compound & space group & system & method & result \\
\hline
Pb2SeTe & R-3m & at 2 GPa & DFT (PBEsol) & unit-cell edge length a 4.376 Å; unit-cell parameter c 21.40 Å; density 8.715 g/cm³; nearest-neighbor distance averaged over all atoms 3.060 Å; minimum first-shell distance around Pb 3.025 Å; longest Pb bond length in the first coordination shell 3.163 Å \\
tantalum phosphide & P$\bar{6}$m2, hexagonal & using the MoP cell parameters & DFT (PBE) & nearest-neighbor distance averaged over all atoms 2.461 Å; average nearest-neighbor distance at the 6-coordinate Ta site 2.461 Å \\
Pb$_{3}$Sb & Pmmm, orthorhombic & - & DFT (PBE) & density of states within about 0.2 eV of the Fermi energy 0.566 states/eV per atom \\
GdAgGe & P-62m & - & DFT (PBEsol) & density of states within about 0.2 eV of the Fermi energy 0.156 states/eV per atom; spin polarization near E$_{F}$ -3.75 %; max. atomic spin moment m$_{s}$ 6.808 μB \\
ordered Cs$_{0.5}$Na$_{0.5}$Cd$_{4}$Bi$_{3}$ & Pmmm, orthorhombic & -0.75% isotropic strain within the (001) plane & DFT (PBE) & density of states within about 0.4 eV of the Fermi energy 0.288 states/eV per atom; average in-plane stress (tensile positive) -0.140 GPa \\
SnSi7 & Pmm2 & on the lattice of GeSi7 & DFT (PBE) & calculated E$_{g}$ (direct) 0.282 eV \\
Sr2InNiO5 & Ima2 & - & PBE+U & max. atomic spin moment m$_{s}$ 1.550 μB \\
cubic double perovskite AlO$_{6}$SbSr$_{2}$ & - & +2.25% uniaxial strain parallel to [110] & DFT (PBE) & lowest q = 0 optical phonon frequency ν$_{opt}$ (minus sign if imaginary) -104.3 1/cm; average electronic part of the relative permittivity 4.033; directionally averaged long-wavelength refractive index 2.008 \\